Within r2SCAN+rVV10, Os(0001) on top of baddeleyite-structured ZrO2(111) (remark: this method failed a lab check: a work of adhesion's change between two substrates) is found to have an ideal work of separation (W_sep) of 1.57 J/m^2, an interfacial work of adhesion (bounded above by 2γ of the metal) of 1.57 J/m^2 and an equilibrium contact angle of 125 degrees.
Within r2SCAN+rVV10, the R-3c Ga2O3(0001)/P-3c1 Mg4Nb2O9(0001) interface is found to have a separation work of 2.46 J/m^2, a minimum distance across the interface d_min of 2.10 Å and an interface dipole barrier of 2.16 eV.
HfSe2/PtTe2 bilayer was studied in r2SCAN+rVV10 with HSE06 band edges (remark: unreliable, as it has next to no gap), where its band offset CBM(HfSe2) − CBM(PtTe2) equals -0.703 eV.
F-43m CdTe(110) on F-43m InSb(110) was studied in r2SCAN+rVV10, where its separation work equals 0.893 J/m^2, its minimum distance across the interface d_min equals 2.78 Å and its interface dipole barrier equals 0.111 eV.